First-principles data

At the r2SCAN meta-GGA level, cadmium replacing carbon in niobium monocarbide (NbC) (Fm-3m, cubic) shows a net Bader charge of cadmium of -0.44 e, a local magnetic moment on Cd of 0 Bohr magnetons, an Ω<sub>rel</sub> of 15.8 Å^3, a d<sub>min</sub>(Cd-Nb) of 2.53 angstrom and a d<sub>min</sub>(Cd-C) of 3.18 angstrom.